Formula; Symmetry; Case; Theory; Remark; Surface energy per unit area [J/m2]
(110) CdTl2GeTe4 surface; I-42m; -; r²SCAN; may be polar; 0.40
ZnSc2S4; Fd-3m; (100) surface; r²SCAN; may be polar; 0.80